First-principles data

We ran r2SCAN+rVV10 on A15 Nb3Au(111) with a face-centered cubic Al(111) overlayer and found that its work of separation (WoS) is 3.71 J/m2, its smallest cross-interface atomic separation is 2.66 Å and its contact potential difference (CPD) is 0.0727 eV. When YCu2Al5 in #71 is calculated with r2SCAN, the bulk modulus is 102 GPa. We ran r2SCAN with HSE06 band edges on Li on GaAs(001) (remark: this method failed a lab check: a barrier's change between two contacts on one III–V crystal; this method failed a lab check: a barrier's change between two nitrides or other such compounds on Si or Ge) and found that its n-SBH is 0.000900 eV and its p-SBH is 1.22 eV. When orthorhombic BiTaO4(010) with a face-centered cubic Pt(111) overlayer is calculated with r2SCAN+rVV10, the smallest cross-interface atomic separation is 2.71 Å and the interface dipole barrier is 1.42 eV. When cubic BP(110) with a cubic GeTe(100) overlayer is calculated with r2SCAN+rVV10, the work of separation (WoS) is 1.11 J/m2, the smallest cross-interface atomic separation is 2.06 Å and the interface dipole barrier is -0.996 eV. When orthorhombic Sb2S3(100) on cubic Cu3TaSe4(110) is calculated with r2SCAN+rVV10 with HSE06 band edges, the valence band lineup (Sb2S3 measured from Cu3TaSe4) is -1.04 eV and the conduction band lineup (Sb2S3 measured from Cu3TaSe4) is -1.65 eV. We ran r2SCAN+rVV10 with HSE06 band edges on the hexagonal Pt2Ge(11-21)/tetragonal KAgO(101) contact (remark: this method failed a lab check: a barrier's change between two metals on one substrate) and found that its n-SBH is 1.72 eV and its p-SBH is 1.24 eV. We ran r2SCAN+rVV10 on hexagonal BeO(0001)A with a tetragonal FePt(101) overlayer and found that its smallest cross-interface atomic separation is 1.92 Å and its interface dipole barrier is -0.241 eV.